Computed values

Cd₃Mg₅S₈ (space group P222) by DFT-PBE => calculated minimum direct energy gap 2.393 eV
Al₂Ti (space group Immm), on the lattice of NiAl2 by DFT-PBEsol => electronic density of states near the Fermi level (within about 0.2 eV) 1.380 states/eV per atom, Fermi velocity averaged over the Fermi surface 2.476 10⁵ m/s
CaCd₂ (space group P6/mmm) by DFT-r2SCAN => enthalpy of formation -0.37 eV/atom
ZrWC (space group P3m1), on the lattice of TiWC by PET-OMat-S (machine-learned potential) => K_0 366 GPa